Simulation summary

diamond cubic Si (space group #227), complex of an In substitutional and a B substitutional, charge -1, spin 1/2, about C3v symmetry, nucleus: Si with 4 Si at 2.36 to 2.39 Å, 3.54 Å from the atom with the most spin, mean of 3 alike by HSE06 (remark: the isotropic part lacks core polarization) => ²⁹Si principal hyperfine coupling constant (smallest in magnitude) -24.7 MHz, ²⁹Si A-tensor principal component of second-largest magnitude -25.3 MHz, silicon-29 hyperfine interaction along the principal axis of strongest coupling -45.7 MHz
4H-SiC, interstitial Fe, 4H polytype, charge +1, spin 3/2, about C3v symmetry, nucleus: Si with 4 C at 1.86 to 1.94 Å and 1 Fe at 2.48 Å, 2.48 Å from the atom with the most spin, mean of 3 alike by HSE06 (remark: the isotropic part lacks core polarization) => ²⁹Si principal hyperfine coupling constant (smallest in magnitude) -3.31 MHz, ²⁹Si A-tensor principal component of second-largest magnitude -4.78 MHz, silicon-29 hyperfine interaction along the principal axis of strongest coupling -6.07 MHz
sinoite (Si₂N₂O), Cu dopant on a Si site, charge 0, spin 3/2, about C1 symmetry, nucleus: Si with 1 O at 1.61 Å and 3 N at 1.71 to 1.77 Å, 3.16 Å from the atom with the most spin by HSE06 (remark: the isotropic part lacks core polarization) => ²⁹Si principal hyperfine coupling constant (smallest in magnitude) 7.12 MHz, ²⁹Si A-tensor principal component of second-largest magnitude 8.08 MHz, silicon-29 hyperfine interaction along the principal axis of strongest coupling 8.64 MHz
beta-Si₃N₄ (space group #176), complex of a P dopant on a Si site and an O dopant on a N site, charge -1, spin 1/2, on the N site with 3 Si at a mean 1.73 Å, about C1 symmetry, nucleus: Si with 4 N at 1.72 to 1.74 Å, 2.58 Å from the atom with the most spin by HSE06 (remark: this charge is never the stable one; the isotropic part lacks core polarization) => ²⁹Si principal hyperfine coupling constant (smallest in magnitude) -7.46 MHz, ²⁹Si A-tensor principal component of second-largest magnitude -8.34 MHz, silicon-29 hyperfine interaction along the principal axis of strongest coupling -14.3 MHz
α-quartz SiO2 (space group P3221), Pt on Si's site, charge 0, spin 1, about C2 symmetry, nucleus: Si with 4 O at 1.60 to 1.62 Å, 3.3 Å from the atom with the most spin, mean of 2 alike by HSE06 (remark: the isotropic part lacks core polarization) => ²⁹Si principal hyperfine coupling constant (smallest in magnitude) 2.71 MHz, ²⁹Si A-tensor principal component of second-largest magnitude 3.85 MHz, silicon-29 hyperfine interaction along the principal axis of strongest coupling 4.36 MHz